Q: What does DFT-PBEsol give for In2Ga2NSb3 (space group P3m1) (on the lattice of In2Al2NSb3)?
A: The lowest optical phonon at the zone centre (negative if imaginary) is 26.01 cm⁻¹.

Task: estimate the DFT-PBEsol result for Pb3CdTe4 (space group P4/mmm).
Answer: lowest optical phonon at the zone centre (negative if imaginary) -28.90 cm⁻¹

Q: What does r²SCAN+D3(BJ) give for RbCa2Cl5 (space group Immm) (at 3 GPa)?
A: The lowest optical phonon at the zone centre (negative if imaginary) is 72.50 cm⁻¹, the mean electronic relative permittivity is 2.922 and the long-wavelength refractive index (mean over directions) is 1.710.

Q: What does DFT-r2SCAN give for VRhCoZn (space group I-4m2) (at 20 GPa)?
A: The lowest optical phonon at the zone centre (negative if imaginary) is 198.1 cm⁻¹.

Task: estimate the DFT-r2SCAN result for Na2POF5 (space group Imm2).
Answer: lowest optical phonon at the zone centre (negative if imaginary) -80.56 cm⁻¹, mean electronic relative permittivity 1.757 and long-wavelength refractive index (mean over directions) 1.325

Task: estimate the DFT-r2SCAN result for YSc2InN4 (space group Cmmm) (+1% biaxial strain in the (001) plane).
Answer: lowest optical phonon at the zone centre (negative if imaginary) 116.3 cm⁻¹

Q: What does DFT-PBEsol give for CsSnTeS2 (space group P1)?
A: The lowest optical phonon at the zone centre (negative if imaginary) is 34.30 cm⁻¹.

Task: estimate the DFT-r2SCAN result for Ba2MgInZn2Ga4 (space group C222) (-0.5% biaxial strain in the (001) plane).
Answer: lowest optical phonon at the zone centre (negative if imaginary) 55.28 cm⁻¹